Relaxed structures from a DFT study of W on Pt's site at the 1/2⟨110⟩ 60° dislocation in Pt (Fm-3m)

They can include metastable forms and reference structures, such as a clean host or a free molecule. Learned potentials proposed many of the starting structures, and made any amorphous part.

The defect in the dipole's cell (Pt629W), relaxed in PBEsol with the first 429 atoms held:
630
Lattice="42.2779 0 -0.6929 1.1936 27.1104 0.6847 0 0 8.3149" pbc="T T T"
Pt 24.826 0.915 -0.37
Pt 19.886 1.14 -0.294
Pt 26.504 3.087 -0.287
Pt 14.929 1.365 -0.198
Pt 28.166 5.28 -0.194
Pt 23.306 5.441 -0.23
Pt 25.012 7.633 -0.173
Pt 39.349 7.726 -0.17
Pt 31.406 2.979 -0.138
Pt 41.211 3.319 -0.053
Pt 33.006 5.25 -0.098
Pt 37.839 5.403 -0.083
Pt 29.799 7.508 -0.136
Pt 34.577 7.553 -0.115
Pt 26.667 9.852 -0.117
Pt 36.293 3.096 -0.031
Pt 23.578 12.271 -0.046
Pt 20.491 14.74 0.061
Pt 22.11 16.962 0.119
Pt 6.497 8.136 0.16
Pt 23.827 19.183 0.162
Pt 19.104 19.406 0.208
Pt 20.867 21.591 0.25
Pt 3.283 10.302 0.276
Pt 22.611 23.738 0.27
Pt 24.325 25.874 0.278
Pt 1.832 7.935 0.397
Pt 19.376 26.111 0.375
Pt 3.902 3.552 0.641
Pt 0.425 5.613 0.55
Pt 2.385 1.282 0.67
Pt 5.384 5.79 0.67
Pt 7.409 1.505 0.841
Pt 27.291 0.828 1.023
Pt 22.359 1.022 1.047
Pt 17.409 1.259 1.143
Pt 24.053 3.176 1.091
Pt 12.444 1.446 1.191
Pt 28.954 3.017 1.151
Pt 19.124 3.394 1.151
Pt 9.064 3.68 1.159
Pt 30.59 5.237 1.244
Pt 25.738 5.352 1.16
Pt 20.866 5.542 1.173
Pt 15.929 5.752 1.247
Pt 27.405 7.556 1.227
Pt 22.625 7.728 1.214
Pt 41.734 7.829 1.162
Pt 33.849 3.011 1.324
Pt 14.135 3.605 1.255
Pt 35.419 5.313 1.308
Pt 40.266 5.507 1.277
Pt 10.762 5.854 1.346
Pt 32.19 7.507 1.269
Pt 36.963 7.631 1.253
Pt 17.899 7.949 1.26
Pt 13.284 8.148 1.343
Pt 29.034 9.793 1.27
Pt 24.306 9.941 1.27
Pt 19.616 10.17 1.302
Pt 25.925 12.167 1.324
Pt 42.171 1.156 1.377
Pt 38.747 3.204 1.353
Pt 8.763 8.133 1.436
Pt 14.958 10.408 1.369
Pt 21.236 12.392 1.36
Pt 16.558 12.638 1.411
Pt 22.828 14.614 1.423
Pt 2.049 26.11 1.411
Pt 7.009 26.345 1.436
Pt 10.299 10.499 1.458
Pt 11.866 12.784 1.473
Pt 18.149 14.861 1.467
Pt 13.451 15.044 1.499
Pt 8.742 15.061 1.545
Pt 19.773 17.083 1.526
Pt 15.062 17.283 1.539
Pt 10.327 17.362 1.539
Pt 7.154 19.589 1.536
Pt 3.893 21.74 1.505
Pt 8.726 21.892 1.52
Pt 5.439 24.047 1.453
Pt 5.625 10.413 1.583
Pt 7.17 12.741 1.56
Pt 4.032 14.919 1.631
Pt 5.595 17.263 1.58
Pt 21.477 19.298 1.577
Pt 16.719 19.502 1.596
Pt 11.931 19.631 1.558
Pt 23.322 21.483 1.603
Pt 13.566 21.857 1.617
Pt 25.098 23.625 1.606
Pt 10.327 24.161 1.561
Pt 4.186 8.041 1.68
Pt 0.937 10.184 1.742
Pt 2.468 12.557 1.679
Pt 18.426 21.693 1.653
Pt 20.14 23.853 1.695
Pt 15.229 24.049 1.711
Pt 21.849 25.993 1.715
Pt 11.971 26.372 1.709
Pt 16.908 26.219 1.792
Pt 2.878 5.714 1.933
Pt 1.406 3.435 2.005
Pt 4.893 1.414 2.082
Pt 6.46 3.672 2.175
Pt 24.826 0.915 2.402
Pt 19.886 1.14 2.478
Pt 9.943 1.492 2.474
Pt 26.504 3.087 2.484
Pt 21.594 3.28 2.498
Pt 23.306 5.441 2.541
Pt 14.929 1.365 2.573
Pt 31.406 2.979 2.634
Pt 16.637 3.508 2.587
Pt 28.166 5.28 2.577
Pt 18.411 5.65 2.59
Pt 8.079 5.824 2.644
Pt 29.799 7.508 2.636
Pt 25.012 7.633 2.599
Pt 39.349 7.726 2.602
Pt 20.252 7.835 2.617
Pt 36.293 3.096 2.741
Pt 41.211 3.319 2.719
Pt 11.615 3.668 2.662
Pt 33.006 5.25 2.674
Pt 37.839 5.403 2.688
Pt 13.394 5.828 2.683
Pt 34.577 7.553 2.657
Pt 15.576 8.061 2.684
Pt 26.667 9.852 2.654
Pt 21.955 10.049 2.667
Pt 17.285 10.295 2.717
Pt 23.578 12.271 2.726
Pt 11.017 8.177 2.773
Pt 12.629 10.482 2.798
Pt 18.898 12.518 2.77
Pt 14.214 12.732 2.826
Pt 20.491 14.74 2.833
Pt 2.986 23.939 2.84
Pt 4.534 26.236 2.789
Pt 6.497 8.136 2.932
Pt 7.97 10.47 2.898
Pt 9.519 12.784 2.899
Pt 15.803 14.967 2.87
Pt 11.096 15.078 2.904
Pt 22.11 16.962 2.891
Pt 17.423 17.193 2.923
Pt 7.96 17.331 2.938
Pt 12.695 17.344 2.923
Pt 23.827 19.183 2.934
Pt 4.767 19.512 2.939
Pt 9.541 19.634 2.925
Pt 6.312 21.83 2.886
Pt 11.142 21.902 2.95
Pt 7.883 24.131 2.87
Pt 9.486 26.403 2.935
Pt 3.283 10.302 3.048
Pt 4.817 12.664 3.001
Pt 6.387 15.004 2.968
Pt 19.104 19.406 2.98
Pt 14.325 19.58 2.967
Pt 20.867 21.591 3.021
Pt 15.994 21.783 3.035
Pt 22.611 23.738 3.042
Pt 12.779 24.121 3.044
Pt 24.325 25.874 3.05
Pt 17.681 23.958 3.103
Pt 19.376 26.111 3.147
Pt 1.832 7.935 3.169
Pt 14.443 26.308 3.173
Pt 0.425 5.613 3.322
Pt 2.385 1.282 3.441
Pt 3.902 3.552 3.412
Pt 5.385 5.79 3.442
Pt 7.409 1.505 3.613
Pt 27.291 0.828 3.794
Pt 22.359 1.022 3.818
Pt 17.409 1.259 3.915
Pt 28.954 3.017 3.923
Pt 24.053 3.176 3.863
Pt 19.124 3.394 3.923
Pt 9.064 3.68 3.931
Pt 25.738 5.352 3.931
Pt 20.866 5.543 3.944
Pt 41.734 7.829 3.933
Pt 12.444 1.446 3.963
Pt 14.135 3.605 4.027
Pt 30.59 5.237 4.016
Pt 40.266 5.507 4.048
Pt 15.929 5.752 4.018
Pt 32.19 7.507 4.04
Pt 27.405 7.556 3.998
Pt 36.963 7.631 4.025
Pt 22.625 7.728 3.986
Pt 17.9 7.949 4.032
Pt 29.034 9.793 4.042
Pt 24.306 9.941 4.042
Pt 42.171 1.156 4.149
Pt 33.849 3.011 4.096
Pt 38.747 3.204 4.125
Pt 35.419 5.313 4.079
Pt 10.763 5.854 4.118
Pt 13.284 8.148 4.114
Pt 19.616 10.17 4.074
Pt 14.958 10.408 4.14
Pt 25.925 12.167 4.095
Pt 21.236 12.392 4.132
Pt 8.763 8.133 4.208
Pt 10.299 10.499 4.23
Pt 16.558 12.638 4.183
Pt 11.866 12.784 4.245
Pt 22.828 14.614 4.195
Pt 18.149 14.861 4.239
Pt 5.439 24.047 4.225
Pt 2.049 26.11 4.182
Pt 7.009 26.345 4.208
Pt 7.17 12.741 4.331
Pt 13.451 15.044 4.271
Pt 8.742 15.061 4.316
Pt 19.773 17.083 4.298
Pt 15.062 17.283 4.311
Pt 10.327 17.362 4.311
Pt 21.477 19.298 4.349
Pt 7.153 19.589 4.308
Pt 11.931 19.631 4.33
Pt 3.893 21.74 4.277
Pt 8.726 21.892 4.292
Pt 10.327 24.161 4.332
Pt 5.625 10.413 4.355
Pt 2.468 12.557 4.45
Pt 4.032 14.919 4.403
Pt 5.595 17.263 4.352
Pt 16.719 19.502 4.367
Pt 23.322 21.483 4.375
Pt 18.426 21.693 4.425
Pt 13.566 21.857 4.389
Pt 25.097 23.625 4.377
Pt 4.186 8.041 4.452
Pt 0.937 10.184 4.514
Pt 20.14 23.853 4.467
Pt 15.229 24.049 4.482
Pt 21.849 25.992 4.487
Pt 11.971 26.372 4.48
Pt 16.908 26.219 4.564
Pt 2.878 5.714 4.705
Pt 1.406 3.435 4.777
Pt 4.894 1.414 4.854
Pt 6.46 3.672 4.947
Pt 24.826 0.915 5.174
Pt 19.886 1.14 5.25
Pt 9.943 1.492 5.246
Pt 14.929 1.365 5.345
Pt 26.504 3.087 5.256
Pt 21.594 3.28 5.27
Pt 28.166 5.28 5.349
Pt 23.306 5.441 5.313
Pt 31.406 2.979 5.406
Pt 16.638 3.508 5.359
Pt 11.615 3.668 5.433
Pt 33.006 5.25 5.445
Pt 18.412 5.65 5.362
Pt 8.079 5.824 5.416
Pt 29.799 7.508 5.408
Pt 25.012 7.633 5.37
Pt 34.577 7.553 5.428
Pt 39.349 7.726 5.373
Pt 20.252 7.835 5.389
Pt 26.667 9.852 5.426
Pt 21.955 10.049 5.439
Pt 36.293 3.096 5.513
Pt 41.211 3.319 5.491
Pt 37.839 5.403 5.46
Pt 13.394 5.828 5.455
Pt 15.576 8.061 5.456
Pt 11.017 8.177 5.545
Pt 17.285 10.295 5.489
Pt 23.578 12.271 5.498
Pt 18.898 12.518 5.542
Pt 12.629 10.482 5.569
Pt 14.214 12.732 5.597
Pt 20.491 14.74 5.604
Pt 15.803 14.967 5.641
Pt 2.986 23.939 5.612
Pt 7.883 24.131 5.642
Pt 4.534 26.236 5.56
Pt 6.497 8.136 5.703
Pt 7.97 10.47 5.67
Pt 9.519 12.784 5.67
Pt 6.387 15.004 5.739
Pt 11.096 15.078 5.675
Pt 22.11 16.962 5.663
Pt 17.423 17.193 5.695
Pt 7.96 17.331 5.71
Pt 12.695 17.344 5.695
Pt 23.827 19.183 5.705
Pt 4.767 19.512 5.711
Pt 9.541 19.634 5.697
Pt 14.325 19.58 5.739
Pt 6.312 21.83 5.658
Pt 11.142 21.902 5.722
Pt 9.486 26.403 5.706
Pt 3.283 10.302 5.819
Pt 4.817 12.664 5.772
Pt 19.104 19.406 5.751
Pt 20.867 21.591 5.793
Pt 15.994 21.783 5.807
Pt 22.61 23.738 5.813
Pt 12.779 24.121 5.815
Pt 24.325 25.874 5.822
Pt 1.832 7.935 5.94
Pt 17.68 23.958 5.875
Pt 19.376 26.111 5.919
Pt 14.443 26.308 5.944
Pt 0.425 5.613 6.093
Pt 2.385 1.282 6.213
Pt 3.902 3.552 6.184
Pt 5.385 5.79 6.213
Pt 7.409 1.505 6.384
Pt 27.291 0.828 6.566
Pt 22.359 1.022 6.59
Pt 24.053 3.176 6.634
Pt 17.409 1.259 6.687
Pt 12.444 1.446 6.735
Pt 28.954 3.017 6.695
Pt 19.124 3.394 6.695
Pt 9.064 3.68 6.702
Pt 25.738 5.352 6.703
Pt 20.866 5.543 6.716
Pt 41.734 7.829 6.705
Pt 14.135 3.605 6.798
Pt 30.59 5.237 6.788
Pt 40.266 5.507 6.82
Pt 15.929 5.752 6.79
Pt 32.19 7.507 6.812
Pt 27.405 7.556 6.77
Pt 36.963 7.631 6.797
Pt 22.625 7.728 6.758
Pt 17.9 7.949 6.803
Pt 29.034 9.793 6.814
Pt 24.306 9.941 6.814
Pt 19.616 10.17 6.846
Pt 42.171 1.156 6.921
Pt 33.849 3.011 6.867
Pt 38.747 3.204 6.897
Pt 35.419 5.313 6.851
Pt 10.762 5.854 6.889
Pt 13.284 8.148 6.886
Pt 14.958 10.408 6.912
Pt 25.925 12.167 6.867
Pt 21.236 12.392 6.904
Pt 8.763 8.133 6.98
Pt 10.299 10.499 7.002
Pt 16.558 12.638 6.954
Pt 11.866 12.784 7.017
Pt 22.828 14.614 6.966
Pt 18.149 14.861 7.011
Pt 13.451 15.044 7.042
Pt 3.893 21.74 7.048
Pt 5.439 24.047 6.996
Pt 2.049 26.11 6.954
Pt 7.009 26.345 6.979
Pt 5.625 10.413 7.126
Pt 7.17 12.741 7.103
Pt 8.742 15.061 7.088
Pt 19.773 17.083 7.07
Pt 5.595 17.263 7.123
Pt 15.062 17.283 7.083
Pt 10.327 17.362 7.083
Pt 21.477 19.298 7.12
Pt 16.719 19.502 7.139
Pt 7.153 19.589 7.08
Pt 11.931 19.631 7.101
Pt 23.322 21.483 7.147
Pt 8.726 21.892 7.063
Pt 25.097 23.625 7.149
Pt 10.327 24.161 7.104
Pt 4.186 8.041 7.224
Pt 2.468 12.557 7.222
Pt 4.032 14.919 7.174
Pt 18.426 21.693 7.196
Pt 13.566 21.857 7.16
Pt 20.14 23.853 7.239
Pt 0.937 10.184 7.286
Pt 15.229 24.049 7.254
Pt 21.849 25.992 7.259
Pt 16.908 26.219 7.336
Pt 11.971 26.372 7.252
Pt 1.406 3.435 7.549
Pt 2.878 5.714 7.477
Pt 4.893 1.414 7.625
Pt 6.46 3.672 7.718
Pt 9.943 1.492 8.018
Pt 21.594 3.28 8.042
Pt 16.637 3.508 8.131
Pt 18.411 5.65 8.134
Pt 11.615 3.668 8.205
Pt 8.079 5.824 8.187
Pt 13.393 5.828 8.227
Pt 20.252 7.835 8.16
Pt 15.576 8.061 8.227
Pt 21.955 10.049 8.211
Pt 11.017 8.177 8.317
Pt 17.285 10.295 8.261
Pt 12.629 10.482 8.341
Pt 18.898 12.518 8.314
Pt 4.533 26.236 8.332
Pt 7.97 10.47 8.442
Pt 14.214 12.732 8.369
Pt 9.519 12.784 8.442
Pt 15.803 14.967 8.413
Pt 11.096 15.078 8.447
Pt 6.312 21.83 8.429
Pt 2.986 23.939 8.384
Pt 7.883 24.131 8.414
Pt 4.817 12.664 8.544
Pt 6.387 15.004 8.511
Pt 17.423 17.193 8.467
Pt 7.96 17.331 8.482
Pt 12.695 17.344 8.467
Pt 4.767 19.512 8.483
Pt 9.541 19.634 8.468
Pt 14.325 19.58 8.511
Pt 11.142 21.902 8.493
Pt 9.485 26.403 8.478
Pt 15.994 21.783 8.578
Pt 17.68 23.958 8.647
Pt 12.779 24.121 8.587
Pt 14.443 26.308 8.716
Pt 29.76 0.768 -0.288
Pt 40.86 10.074 -0.264
Pt 42.397 12.443 -0.333
Pt 39.257 14.587 -0.251
Pt 36.134 9.885 -0.16
Pt 37.695 12.233 -0.207
Pt 31.405 9.776 -0.117
Pt 28.276 12.092 -0.077
Pt 32.989 12.084 -0.123
Pt 29.861 14.348 -0.053
Pt 34.558 14.426 -0.137
Pt 34.725 0.798 -0.013
Pt 39.687 1.034 0.013
Pt 25.168 14.495 0.01
Pt 31.423 16.634 -0.036
Pt 32.978 18.981 -0.046
Pt 26.765 16.727 0.052
Pt 28.434 18.989 0.079
Pt 31.04 21.273 0.072
Pt 25.816 21.386 0.177
Pt 27.609 23.529 0.168
Pt 29.294 25.687 0.233
Pt 32.686 23.467 0.26
Pt 34.323 25.645 0.574
Pt 36.348 21.387 0.733
Pt 37.842 23.599 0.786
Pt 42.8 23.823 0.784
Pt 39.355 25.865 0.756
Pt 41.311 21.525 0.881
Pt 39.906 19.203 1.039
Pt 40.048 12.327 1.119
Pt 41.604 14.701 1.067
Pt 38.437 16.848 1.149
Pt 38.499 9.965 1.18
Pt 35.345 12.149 1.226
Pt 36.909 14.485 1.197
Pt 35.241 19.031 1.202
Pt 32.246 0.743 1.257
Pt 33.771 9.814 1.255
Pt 30.634 12.059 1.289
Pt 32.208 14.354 1.294
Pt 33.75 16.671 1.304
Pt 37.202 0.909 1.407
Pt 27.513 14.402 1.366
Pt 29.091 16.654 1.395
Pt 30.69 18.956 1.425
Pt 24.438 16.836 1.475
Pt 26.143 19.073 1.509
Pt 28.371 21.31 1.508
Pt 33.669 21.32 1.548
Pt 30.136 23.465 1.53
Pt 2.385 19.418 1.589
Pt 26.807 25.768 1.621
Pt 0.87 17.068 1.687
Pt 31.787 25.657 1.721
Pt 35.273 23.491 2.008
Pt 36.846 25.734 2.115
Pt 41.841 25.985 2.126
Pt 40.328 23.702 2.196
Pt 42.295 19.311 2.343
Pt 38.85 21.422 2.268
Pt 42.397 12.441 2.439
Pt 29.759 0.77 2.486
Pt 40.859 10.073 2.509
Pt 39.253 14.583 2.518
Pt 40.789 16.957 2.454
Pt 37.526 19.102 2.528
Pt 36.133 9.879 2.613
Pt 32.99 12.083 2.649
Pt 37.701 12.203 2.566
Pt 34.559 14.406 2.636
Pt 36.094 16.74 2.615
Pt 31.404 9.778 2.654
Pt 28.278 12.092 2.694
Pt 29.859 14.351 2.72
Pt 31.417 16.637 2.734
Pt 32.972 19.002 2.732
Pt 34.726 0.799 2.76
Pt 39.685 1.033 2.784
Pt 25.168 14.495 2.782
Pt 26.763 16.724 2.824
Pt 31.002 21.278 2.844
Pt 28.415 18.99 2.854
Pt 25.811 21.383 2.947
Pt 1.469 21.638 2.918
Pt 27.606 23.527 2.938
Pt 3.23 17.173 3.011
Pt 32.674 23.474 3.032
Pt 29.291 25.688 3.005
Pt 1.677 14.813 3.078
Pt 34.324 25.649 3.347
Pt 36.33 21.361 3.494
Pt 39.352 25.86 3.528
Pt 41.306 21.523 3.648
Pt 37.832 23.59 3.559
Pt 42.796 23.82 3.557
Pt 41.604 14.701 3.836
Pt 39.899 19.204 3.797
Pt 40.048 12.327 3.891
Pt 38.435 16.845 3.926
Pt 32.247 0.74 4.03
Pt 33.771 9.814 4.027
Pt 38.499 9.964 3.959
Pt 35.344 12.147 3.999
Pt 36.908 14.486 3.968
Pt 30.634 12.059 4.061
Pt 27.512 14.402 4.138
Pt 32.208 14.356 4.067
Pt 33.743 16.675 4.058
Pt 35.211 19.027 4.072
Pt 37.201 0.908 4.178
Pt 29.092 16.653 4.168
Pt 24.439 16.837 4.247
Pt 30.699 18.952 4.175
Pt 26.143 19.074 4.285
Pt 28.351 21.31 4.282
Pt 33.641 21.327 4.308
Pt 30.13 23.467 4.305
Pt 2.386 19.417 4.365
Pt 26.807 25.768 4.392
Pt 0.868 17.068 4.459
Pt 31.787 25.653 4.491
Pt 35.278 23.477 4.779
Pt 36.848 25.729 4.888
Pt 41.84 25.984 4.896
Pt 38.836 21.419 5.039
Pt 40.316 23.699 4.967
Pt 42.274 19.313 5.113
Pt 42.397 12.443 5.211
Pt 40.791 16.96 5.223
Pt 29.761 0.766 5.258
Pt 40.86 10.074 5.281
Pt 37.695 12.232 5.337
Pt 39.257 14.586 5.287
Pt 37.519 19.104 5.31
Pt 31.404 9.776 5.425
Pt 36.134 9.885 5.386
Pt 32.988 12.084 5.421
Pt 34.558 14.422 5.409
Pt 36.076 16.788 5.406
Pt 34.726 0.797 5.531
Pt 28.276 12.091 5.465
Pt 29.861 14.348 5.491
Pt 31.424 16.637 5.505
Pt 32.979 19.018 5.541
Pt 39.687 1.035 5.555
Pt 25.168 14.496 5.553
Pt 26.766 16.728 5.596
Pt 28.437 18.989 5.623
Pt 30.98 21.275 5.614
Pt 25.809 21.385 5.72
Pt 1.464 21.636 5.69
Pt 27.606 23.528 5.711
Pt 1.677 14.814 5.85
Pt 3.23 17.172 5.783
Pt 32.683 23.457 5.81
Pt 29.293 25.687 5.778
Pt 34.326 25.64 6.118
Pt 36.277 21.294 6.271
Pt 37.829 23.583 6.335
Pt 42.797 23.823 6.326
Pt 39.359 25.869 6.298
Pt 41.302 21.528 6.419
Pt 41.604 14.703 6.609
Pt 39.893 19.207 6.572
Pt 38.497 9.974 6.727
Pt 40.047 12.33 6.662
Pt 36.906 14.504 6.741
Pt 38.456 16.838 6.694
Pt 32.247 0.739 6.8
Pt 33.771 9.815 6.798
Pt 30.628 12.049 6.833
Pt 35.342 12.154 6.77
Pt 32.206 14.349 6.838
Pt 33.755 16.709 6.836
W 35.252 18.954 6.797
Pt 27.513 14.403 6.91
Pt 29.094 16.653 6.938
Pt 37.202 0.909 6.951
Pt 24.44 16.838 7.018
Pt 30.7 18.953 6.961
Pt 26.146 19.075 7.053
Pt 2.381 19.417 7.135
Pt 28.359 21.309 7.055
Pt 33.673 21.263 7.086
Pt 30.134 23.461 7.079
Pt 0.868 17.071 7.23
Pt 26.808 25.768 7.164
Pt 31.792 25.647 7.262
Pt 35.272 23.475 7.541
Pt 40.33 23.71 7.736
Pt 36.846 25.73 7.657
Pt 41.844 25.988 7.669
Pt 38.861 21.434 7.811
Pt 42.274 19.315 7.884
Pt 40.794 16.96 8
Pt 37.524 19.127 8.045
Pt 36.09 16.798 8.142
Pt 1.465 21.637 8.46
Pt 1.677 14.814 8.621
Pt 3.231 17.172 8.554
